Calculated properties

TaRhCo2 (P4/mmm)
functional: PBEsol
lowest zone-center optical phonon frequency (negative if imaginary): 138.2 cm-1

Hf2NbTiO8 (I-42m)
functional: WC
formation energy: -3.25 eV atom⁻¹

Fe6CoPd (Amm2)
functional: PET-OMat-S (machine-learned potential)
arithmetic mean of the Voigt and Reuss shear moduli: 71.43 GPa
Young's modulus E in the Hill approximation: 188.2 GPa
Poisson's ratio (Hill): 0.317
polycrystalline P-wave velocity: 5.609 km s⁻¹
transverse sound velocity vt of the polycrystalline aggregate: 2.903 km s⁻¹
Debye temperature ΘD from the average sound velocity: 419.6 K

YScN2 (P4/mmm)
functional: r2SCAN
Debye temperature ΘD from the average sound velocity: 735.5 K

CdZnS2 (R3m), -1.5% isotropic strain within the (10-10) plane
functional: PBEsol
elastic strain energy: 3.614 meV per atom
average of the two in-plane principal stresses (tension taken as positive): -1.609 GPa

LuCoGa5 (P4/mmm), -3% uniaxial strain along [001], other dimensions held
functional: PBE
nearest-neighbor distance averaged over all atoms: 2.581 angstrom
minimum first-shell coordination distance d_min of Co: 2.452 angstrom
longest Co–neighbour distance in the first coordination sphere: 2.452 angstrom

simple cubic Bi (Pm-3m)
functional: AM05+SOC
electronic DOS in a window of about ±0.2 eV centered on the Fermi energy: 0.552 states/eV per atom

MgZnHf2O6 (R3)
functional: PW91
remark: doubtful
orientationally averaged effective hole mass (harmonic average): 2.254 m0

Ga3As2Sb (P3m1), on the lattice of In3As2Sb
functional: PBEsol+D3(BJ)
remark: doubtful
electronic DOS in a window of about ±0.2 eV centered on the Fermi energy: 0.064 states/eV per atom

Ga2SbAs (Pmm2), +1% biaxial strain in the (001) plane
functional: MACE-MPA-0 (machine-learned potential)
V/N: 26.9 Å³ per atom

PbCaHf2O6 (Pmm2)
functional: HSE06@PBE
calculated min. direct gap: 4.841 eV

perovskite Ti3AlN, uniaxial strain ε = +3% along [110]
functional: PBE
remark: without LO-TO splitting
highest optical phonon frequency at Γ: 647 cm-1

ScMn2Sb2 (P-3m1)
functional: r2SCAN
electronic DOS in a window of about ±0.2 eV centered on the Fermi energy: 0.605 states/eV per atom
largest on-site spin moment: 3.842 μ_B

VNbO4 (P21), spins ferromagnetic
functional: AM05
remark: doubtful
electronic DOS in a window of about ±0.4 eV centered on the Fermi energy: 0.465 states/eV per atom
degree of spin polarisation around EF: 68.41 %
largest on-site spin moment: 1.548 μ_B

NaFeNb2O6 (P4/mmm), at 2.5 GPa
functional: PBEsol
magnetic moment per atom: 0.33 μB per atom

Ge3Si5 (P3m1), -1% biaxial strain in the (0001) plane
functional: MACE-MPA-0 (machine-learned potential)
elastic strain energy: 2.611 meV per atom
average of the two in-plane principal stresses (tension taken as positive): -1.971 GPa